Calculated properties

formula & symmetry & case & theory & remark & result \\
\hline
Ga₄In₃O₁₂Sc & #12 & - & r2SCAN+D3(BJ) & doubtful: it includes the strain energy of another functional's geometry & formation enthalpy -2.3 eV/atom \\
modified-fluorite O₂Ru & - & - & TM & - & density of states within about 0.4 eV of the Fermi energy 0.510 states/eV per atom \\
CsHSe & #2 & V_Se (q = 0) center, 36-atom host supercell & hybrid DFT (HSE06) & - & calculated widest band gap in the vicinity of the Fermi level 3.455 eV; calculated HOMO-LUMO energy gap ΔE_HL 3.455 eV \\
Br₂Hg & #164 & 2D sheet, 4L & r2SCAN+D3(BJ) & - & E_vac − E_CBM 5.1 eV \\
Al₄CoFe₃ & #123 & Pb_Al center (next to 4 Co and 4 Fe), 1 out of 16 & BEEF-vdW & doubtful: it includes the strain energy of another functional's geometry & substitution energy E_sub 3.5 eV \\
HfPbSe₄Tl₂ & #15 & V_Hf (q = 0) center, 32-atom host supercell & DFT (r2SCAN) & - & calculated widest band gap in the vicinity of the Fermi level 0.620 eV; calculated HOMO-LUMO energy gap ΔE_HL 0.000 eV \\
CoCuNi & #99 & (110)-oriented surface, 3.5 Å slab & DFT (r2SCAN) & - & density of states within about 0.2 eV of the Fermi energy 0.805 states/eV per atom; electron spin polarization in an energy window around E_F -62.51 %; maximum site-projected spin moment 2.075 μ_B \\
NiRh₂Zn₃ & #164 & Ga_Zn center (next to 1 Ni, 7 Rh and 6 Zn), 1 out of 18 & DFT (r2SCAN) & - & substitution energy E_sub -1.0 eV \\
Hf₄Se₁₀Zr & #12 & - & PET-OMAD-S+D3(BJ) (machine-learned potential) & - & cell volume per atom 23 A^3/atom \\
AlGaSb₂ & #160 & V_Sb (q = 0) center (next to 4 Al), 32-atom host supercell & DFT (r2SCAN) & - & mean outward relaxation of the nearest neighbours around the defect -0.208 Å; greatest distance moved by any host atom 0.652 Å \\
Cl₆LiLuRb₂ & #225 & V_Li (q = 0) center, 40-atom cell, μ_i = μ_i(pure element) & DFT (PBEsol) & - & defect formation energy 4.7 eV \\
SrO4Cl2 & - & neutral Sr vacancy in a sheet, 28-atom cell & DFT (r2SCAN) & - & thickness between the outermost atoms 4.611 Å; mean outward relaxation of the nearest neighbours around the defect 0.430 Å; greatest distance moved by any host atom 0.461 Å \\